Simulation summary

[HSE06] InAl7N8 in Cm, Sc on Al's site, an ordered alloy, on the 2a site with 4 N neighbours at a mean 1.91 Å: shortest Sc–N bond length, q = 0 = 2.04 Å, magnitude of the Sc displacement from its lattice site for defect charge 0 = 0.04 Å